{"compound": "initially bare Mo(100), then modified (added F: 2.5 per nm²)", "system": "recoil ejection of F from the surface, kick along the outward normal to the F atom, which has 2 F-Mo bonds to the surface and is outermost, 0.79 nm² cell at 0 K, one trajectory after a recoil of 5.9 eV", "method": "r²SCAN molecular dynamics", "remark": "the fragment may still share charge with the slab where its flight was stopped", "peak pull-back force F_max(F) [eV/Å]": 2.73, "height gained by the fluorine atom at the force maximum [Å]": 0.54, "ejection angle from the surface normal as the F clears the surface [°]": 4, "tangential kinetic energy of the fluorine atom as it breaks free of the surface [eV]": 0.01, "kinetic energy E_k of the slab as the fluorine atom comes free of the surface [eV]": 0.04, "Δr_max of the slab atoms as the ejected F comes clear [Å]": 0.07}